Calculated properties

Crystal & Symmetry & Theory & Remark & Result \\
\hline
Sr$_3$OS$_2$ & C2/c & hybrid DFT (HSE06) & - & calculated band-gap energy 3.62 eV \\
Ag$_2$PO$_4$ & P$\bar{1}$ & hybrid DFT (HSE06) & - & calculated smallest direct gap 0.80 eV \\
Sr3InO & C2/c & r²SCAN+rVV10 & - & 11 component of the elastic stiffness tensor in Voigt notation 54.6 GPa; 12 component of the elastic stiffness tensor in Voigt notation 19.2 GPa; 13 component of the elastic stiffness tensor in Voigt notation 13.2 GPa; 22 component of the elastic stiffness tensor in Voigt notation 37.0 GPa; 23 component of the elastic stiffness tensor in Voigt notation 20.7 GPa; 33 component of the elastic stiffness tensor in Voigt notation 65.6 GPa \\
Ca2CoWO6 & R3 & hybrid DFT (HSE06) & - & calculated band-gap energy 3.35 eV \\
C10H5F4MnO2 & P-1 & r²SCAN+rVV10 & - & energy above the convex hull 502 meV atom⁻¹; E$_{coh}$ per atom 5.10 eV/atom; ρ$_{calc}$ 2.05 g cm⁻³ \\
BaPtSeO$_6$ & P312 & DFT (r2SCAN) & - & energy above the convex hull 122 meV atom⁻¹; E$_{coh}$ per atom 4.37 eV/atom; ρ$_{calc}$ 6.48 g cm⁻³; ΔE$_f$ with SOC -1.345 eV/atom \\
Mg$_5$In$_2$ & Ibam & DFT (r2SCAN) & - & D(E$_F$) 0.35 per eV per atom \\
BiPt$_3$O$_8$ & P6$_3$mc & DFT (r2SCAN) & metallic, and in good metals electrons carry most of the heat & K/G 2.46; v$_l$ 4.03 km/s; transverse acoustic velocity 2.07 km/s; mean acoustic wave velocity 2.32 km/s; θ$_{Debye}$ 290 K; κ$_L$,min 0.80 W m-1 K-1 \\